Computed values

reaction Mo(C6H6)(CO)3(g) + 3/2 H2O2(g) → Mo(s) + C6H6(g) + 3 CO2(g) + 3/2 H2(g)
functional: optB88-vdW//rev-vdW-DF2
remark: this method missed its lab check, putting depositions too far uphill
reaction energy without zero-point or thermal corrections: -5.10 eV
thermodynamic driving force as ΔG of reaction at 200 °C, each gas at 1 bar: -7.01 eV
thermodynamic driving force as ΔG of reaction at 300 °C, each gas at 1 bar: -7.35 eV
thermodynamic driving force as ΔG of reaction at 400 °C, each gas at 1 bar: -7.68 eV